DFT results

According to r2SCAN+SOC, KAuS [No. 62] has a calculated band gap of 2.2 eV.
According to HSE06, NaAg$_2$BiBr$_6$ [No. 146] has a calculated band gap of 3.5 eV.
According to HLE17, AuCuF$_6$ [No. 148] has a calculated band gap of 0.2 eV.
According to LAK, Pb$_2$CaAsBr$_2$Cl [No. 123] has a calculated band gap of 0.0 eV.